formula	space group	system	functional	net magnetic moment of the vacancy supercell relative to the pristine supercell [μ_B]
CuZrSi2	P4/nmm	neutral copper vacancy	r²SCAN	0.00
Be4LaKN4	I4/mcm	neutral nitrogen vacancy	r²SCAN	0.00
TlCa3N	Pm-3m	neutral nitrogen vacancy	r2SCAN+rVV10	0.00
LiLa2NbO6	P21/c	neutral O vacancy	r²SCAN	0.00
Sn2Ni3Sc2	R3m	neutral nickel vacancy	r²SCAN	0.22
NaVTeO6	P3	neutral O vacancy	r2SCAN+U	0.00
ThNiN2	P-421m	neutral nitrogen vacancy	r²SCAN	0.00
Sr4LiB3N6	Im-3m	neutral nitrogen vacancy	r²SCAN	0.00
Be2SiO4	R-3	neutral Si vacancy	r²SCAN	0.00
CdAgSb2O7	Imma	neutral oxygen vacancy	r²SCAN	1.99
tetragonal SiS2	I-42d	neutral Si vacancy	r²SCAN	0.00
defect chalcopyrite Al2CdSe4	I-4	neutral cadmium vacancy	r2SCAN+rVV10	2
CsSb2Se4	P-1	neutral selenium vacancy	r2SCAN+rVV10	0.00
KVTeO6	Ima2	neutral O vacancy	r2SCAN+U	0.00
BaSrFe2O6	P4/mmm	neutral O vacancy	r2SCAN+U	1.74
O1-CoO2	P-3m1	neutral oxygen vacancy	r2SCAN+U	0.00